Formula	Space group	System	Theory	Remark	Result	expt.
Ca2NiCuSn4	Amm2	(010) surface, 8.7 Å film	r2SCAN	-	work function 3.74 eV	-
FeFr₃F₆	Fm3̄m	(110) face, film thickness 6.8 Å	HSE06	-	ionization energy 6.86 eV	-
V4Pt5Pd	P4/mmm	Ir substituting for Pt (site 3 of 3), 20% Ir	mBEEF	-	density of states within about 0.4 eV of the Fermi level 0.745 states/eV per atom	-
WSb₂S	C2/m	(010) face, film thickness 4.8 Å	PBEsol	-	ionization energy 4.21 eV	-
Sc₆YSe₇S	P4̄m2	middle dopant pair	r2SCAN	-	density of states within about 0.4 eV of the Fermi level 0.494 states/eV per atom	-
Au₂RhSc	I4/mmm	(100) face, film thickness 9.7 Å	r2SCAN	-	work function 4.39 eV	-
Mo₃WSe₄Te₄	Cm	freestanding sheet, 2-layer-thick film	r²SCAN+D3(BJ)	-	mean electron mass 0.54 m_e	-
BeSr₃N₂O	P4/mmm	-	r²SCAN+rVV10	-	energy of formation -1.60 eV/atom	-
Zr₃S	I4̄	(110) face, film thickness 15.2 Å	r2SCAN	-	surface energy 1.58 J/m2	-
Ta₂ZrMgO₈	P2	neutral antisite Mg on the Ta sublattice (site 2 of 2), relative to the pure elements, supercell of 24 atoms	LDA	doubtful: it includes the strain energy of another functional's geometry	defect formation energy 9.25 eV	-
wurtsalt ZrZnN₂	-	Ge dopant on a N site (6-fold site), substituted fraction x = 1/18	AM05	-	net spin moment of the cell 0.999 μB; largest spin moment on one atom 0.264 μB	-
Pb₄S₂SeTe	P1̄	neutral Se vacancy defect, relative to the pure elements, supercell of 32 atoms	HSE06	doubtful: it includes the strain energy of another functional's geometry	defect formation energy 2.41 eV	-
Au₂NpSi₂	I4/mmm	(100) face, film thickness 8.3 Å	PBEsol	-	surface energy 1.45 J/m2	-
Pt₃La₃P₂	Cmcm	-	PET-OMAD-S (machine-learned potential)	-	lowest optical phonon at the zone centre (negative if imaginary) 22.92 cm⁻¹	-
AlInPSb	P3m1	(112̄0) face, film thickness 8.5 Å	HSE06@PBE	-	calculated band gap 1.85 eV	-
Na2MoO4	Fddd	neutral O interstitial, 28-atom cell	RS-DDH	-	calculated widest gap near the Fermi level 6.988 eV; calculated gap between filled and empty levels 6.988 eV	undoped Na2MoO4 (Fd-3m): optical gap 4.57 eV (absorption edge from [F(R)hv]^2 plot, UV-Vis diffuse reflectance)